Calculated properties

Formula & Symmetry & Functional & Result \\
\hline
In4PAsSb2 & R3m, no. 160 & PET-OMat-S+D3(BJ) (machine-learned potential) & elastic constant C44 17.34 GPa; Poisson's ratio (Hill average) 0.314; Vickers hardness (empirical estimate) 3.040 GPa; longitudinal speed of sound in a polycrystal 3.701 km/s; transverse speed of sound in a polycrystal 1.927 km/s; elastic Debye temperature 204.4 K \\
Hg2Mg3S2Te3 & R3m, no. 160 & PET-OMat-S (machine-learned potential) & elastic constant C44 9.72 GPa; Poisson's ratio (Hill average) 0.356; longitudinal speed of sound in a polycrystal 3.327 km/s; transverse speed of sound in a polycrystal 1.571 km/s; elastic Debye temperature 167.7 K \\
MgHg6Te7 & R3m & GGA-PBEsol & elastic constant C44 11.59 GPa; Poisson's ratio (Hill average) 0.352; longitudinal speed of sound in a polycrystal 2.837 km/s; transverse speed of sound in a polycrystal 1.357 km/s; elastic Debye temperature 139.8 K \\
Ga6P3AsSb2 & P3m1, no. 156 & GGA-PBEsol & elastic constant C44 35.21 GPa; Poisson's ratio (Hill average) 0.249; Vickers hardness (empirical estimate) 6.100 GPa; longitudinal speed of sound in a polycrystal 4.948 km/s; transverse speed of sound in a polycrystal 2.859 km/s; elastic Debye temperature 331.2 K \\
SrCa2P2 & P-3m1, no. 164 & PET-OMAD-S+D3(BJ) (machine-learned potential) & elastic constant C44 39.02 GPa; Poisson's ratio (Hill average) 0.269; longitudinal speed of sound in a polycrystal 5.055 km/s; transverse speed of sound in a polycrystal 2.844 km/s; elastic Debye temperature 316.7 K \\
BaLa2HfO6 & R3, no. 146 & MACE-MPA-0 (machine-learned potential) & elastic constant C44 34.38 GPa; Poisson's ratio (Hill average) 0.335; longitudinal speed of sound in a polycrystal 4.828 km/s; transverse speed of sound in a polycrystal 2.407 km/s; elastic Debye temperature 311.1 K \\
AgAlSiS4 & I-4, no. 82 & MACE-MPA-0 (machine-learned potential) & elastic constant C44 22.29 GPa; Poisson's ratio (Hill average) 0.310; longitudinal speed of sound in a polycrystal 4.573 km/s; transverse speed of sound in a polycrystal 2.400 km/s; elastic Debye temperature 283.3 K \\
IrSF & P3m1, no. 156 & SevenNet-l3i5+D3(BJ) (machine-learned potential) & elastic constant C44 7.42 GPa; Poisson's ratio (Hill average) 0.378 \\
MgLaSn2 & P4/mmm, no. 123 & MACE-MPA-0 (machine-learned potential) & elastic constant C44 28.37 GPa; Poisson's ratio (Hill average) 0.266; longitudinal speed of sound in a polycrystal 3.638 km/s; transverse speed of sound in a polycrystal 2.055 km/s; elastic Debye temperature 227.3 K \\
MgCd2Hg2Se5 & I-4m2, no. 119 & MACE-MPA-0 (machine-learned potential) & elastic constant C44 20.53 GPa; Poisson's ratio (Hill average) 0.344; longitudinal speed of sound in a polycrystal 3.144 km/s; transverse speed of sound in a polycrystal 1.532 km/s; elastic Debye temperature 164.9 K \\
SrCa2Zn & P4mm, no. 99 & PET-OMAD-S (machine-learned potential) & elastic constant C44 15.44 GPa; Poisson's ratio (Hill average) 0.228; longitudinal speed of sound in a polycrystal 3.731 km/s; transverse speed of sound in a polycrystal 2.215 km/s; elastic Debye temperature 224.8 K \\
Sn2GeSe6 & R-3 & rVV10 & elastic constant C44 7.30 GPa; Poisson's ratio (Hill average) 0.314 \\
MgCdZn2S4 & I-42m, no. 121 & PET-MAD-S 1.6+D3(BJ) (machine-learned potential) & elastic constant C44 34.13 GPa; Poisson's ratio (Hill average) 0.342; longitudinal speed of sound in a polycrystal 5.137 km/s; transverse speed of sound in a polycrystal 2.517 km/s; elastic Debye temperature 303.4 K \\
Mg2Sc2Si2O & I4/mmm & SevenNet-l3i5 (machine-learned potential) & elastic constant C44 26.47 GPa; Poisson's ratio (Hill average) 0.275; longitudinal speed of sound in a polycrystal 6.552 km/s; transverse speed of sound in a polycrystal 3.649 km/s; elastic Debye temperature 460.8 K \\
NaAgCdS2 & P3m1, no. 156 & GGA-PBEsol & elastic constant C44 9.30 GPa; Poisson's ratio (Hill average) 0.328; longitudinal speed of sound in a polycrystal 3.461 km/s; transverse speed of sound in a polycrystal 1.750 km/s; elastic Debye temperature 210.9 K \\
MgAg2HfTe4 & I-42m, no. 121 & PET-MAD-S 1.6 (machine-learned potential) & elastic constant C44 9.33 GPa; highest zone-centre vibration of the computed cell 233.1 cm⁻¹; Poisson's ratio (Hill average) 0.426; longitudinal speed of sound in a polycrystal 2.968 km/s; transverse speed of sound in a polycrystal 1.068 km/s; elastic Debye temperature 112.2 K \\